At the DFT-r2SCAN level, TiNbCo6 in P4/mmm (remark: doubtful) shows an E_f of -0.07 eV per atom.
According to DFT-PBEsol, ordered Mg0.6Zn0.4S0.6Se0.4 in R3m has a V/N of 22.5 Å³ per atom.
At the optB88-vdW level, CaCo2SiSb in I4mm (+1.2% biaxial strain in the (001) plane) shows a DOS near EF (about ±0.2 eV) of 0.712 states/eV per atom.
At the optB88-vdW level, Co3CuAl2 in P4mm shows a net spin moment of 0.40 μB per atom.
According to DFT-HSE06, Y2LuAlO in P4/mmm has a V/N of 20.6 Å³ per atom.
At the DFT-r2SCAN level, HfZrCoNi in Amm2 (-1% biaxial strain in the (001) plane) shows a lowest Γ-point phonon frequency excluding acoustic modes (imaginary reported as negative) of 104.9 cm^-1.
At the EAM (force field) level, TaPd in P4/nmm (-1.5% biaxial strain in the (001) plane) (remark: doubtful: it relaxed to a cell whose proportions differ from the given one's by over 8%) shows a V/N of 17.0 Å³ per atom.
According to DFT-HSE06, BaAg2SeTe in P3m1 has a theoretical direct band gap of 1.345 eV.